| Crystal | System | Method | Remark | Result |
|---|---|---|---|---|
| short-circuited TiB2(0001)/Zn0.67Mg0.33O(0001)/TiB2(0001) capacitor with a wurtzite film and Ti-terminated electrodes | 8 cation planes thick, ordered alloy with zigzag chains of the rarer cation, AlB2-type TiB2 strained to fit the film, single domain, at the interface that the polarization points away from | r²SCAN+rVV10 | not checked against measurements; the electrode is strained by up to 7.3%; an interface reacted | distance between the film's outermost cation plane and the first electrode plane 2.48 Å; buckling of the first electrode layer 0.02 Å; net Bader charge on the half of the electrode adjacent to the interface 9.41 e/nm²; average Bader charge of the film's outermost O atoms -1.44 e; largest outward offset of the film's O from its terminal cation layer 1.09 Å |
| orthorhombic (Pca2_1) Hf0.5Zr0.5O2(001) ferroelectric capacitor with Ta-terminated TaN(111) electrodes at zero bias | 8 cation planes thick, ordered alloy, rock-salt TaN strained to fit the film, abrupt single-domain model, polarization counted from cubic fluorite, with 1 O added for each outermost cation at its top interface, polarized away from the top interface, at the interface that the polarization points away from | r²SCAN+rVV10 | not checked against measurements | distance between the film's outermost cation plane and the first electrode plane 2.98 Å; buckling of the first electrode layer 0.29 Å; net Bader charge on the half of the electrode adjacent to the interface 12.18 e/nm²; average Bader charge of the film's outermost O atoms -1.31 e; largest outward offset of the film's O from its terminal cation layer 1.96 Å |
| a shorted capacitor of polar (Pca21) Hf0.5Zr0.5O2 (001) between Si-ended CoSi2(001) electrodes | 8 cation planes thick, ordered alloy, fluorite-type CoSi2 strained to fit the film, abrupt single-domain model, polarization counted from cubic fluorite, with 1/2 H added for each outermost cation at its top interface, polarized away from the top interface, at the interface that the polarization points away from | r²SCAN+rVV10 | not checked against measurements; the electrode is strained by up to 5.1% | distance between the film's outermost cation plane and the first electrode plane 2.93 Å; buckling of the first electrode layer 0.09 Å; net Bader charge on the half of the electrode adjacent to the interface 6.60 e/nm²; average Bader charge of the film's outermost H atoms -0.68 e; average Bader charge of the film's outermost O atoms -1.49 e; largest outward offset of the film's H from its terminal cation layer 1.46 Å |
| ferroelectric o-phase (Pca21) Hf0.5Zr0.5O2 (001) layer between two grounded Mo (110) contacts | 8 cation planes thick, ordered alloy, bcc Mo strained to fit the film, abrupt single-domain model, polarization counted from cubic fluorite, with Pt in place of the metal of the electrode's first plane at its top interface, polarized away from the top interface, at the interface that the polarization points toward | r²SCAN+rVV10 | not checked against measurements; an electrode reconstructed; the film reconstructed here | distance between the film's outermost cation plane and the first electrode plane 2.60 Å; buckling of the first electrode layer 0.29 Å; net Bader charge on the half of the electrode adjacent to the interface 0.70 e/nm²; average Bader charge of the film's outermost O atoms -1.26 e; largest outward offset of the film's O from its terminal cation layer 1.10 Å |